First-principles data

crystal; symmetry; case; theory; remark; result
Pd1 Ta3; Cmmm; -; PET-OMAD-S (machine-learned potential); -; "G_VRH 52.91 GPa; Young's modulus E in the Hill approximation 145.6 GPa; Poisson's ratio from the Hill-averaged bulk and shear moduli 0.376; speed of sound (longitudinal, polycrystalline) 4.076 km s⁻¹; transverse sound velocity v_t of the polycrystalline aggregate 1.816 km s⁻¹; Debye temperature (elastic) 238.2 K"
Pb2Cd2S3Se; R-3m; -; GGA-PBEsol; doubtful; static k value 64.5
RaSrF2; R-3m; -; DFT-LDA; -; "density of electronic states g(E) within roughly 0.2 eV on either side of the Fermi level 0.302 states/eV per atom; mean carrier speed at the Fermi energy 2.867 10⁵ m/s"
Li1 S5 Se3; P1; -; BEEF-vdW; -; enthalpy of mixing ΔH_mix from the C2/m end members LiSe8 and LiS8 12.12 meV/atom
BeZn4Se3Te2; Imm2; -; r²SCAN+SOC; -; enthalpy of formation -0.69 eV/atom
CuPt-ordered In0.5Al0.5P; R3m; ε_biax = -3% in the (0001) plane; GFN1-xTB (tight binding); -; "total energy per atom referenced to zero strain 18.87 meV/atom; average in-plane stress (σ_xx + σ_yy)/2 (tensile > 0) -4.389 GPa"
Fe1 Rh1 Si2; P4/mmm; -; r²SCAN; -; "ρ_calc 7.573 g/cm³; average nearest-neighbor distance 2.483 Å; lattice parameter along the a axis 4.046 Å; cell length c 2.879 Å; average of the 8 shortest interatomic distances from the Rh site 2.483 Å"
Gd3GaO6; R3; -; AM05+U+SOC; doubtful: it includes the strain energy of another functional's geometry; enthalpy of mixing ΔH_mix from the R-3c end members Ga2O3 and Gd2O3 63.34 meV/atom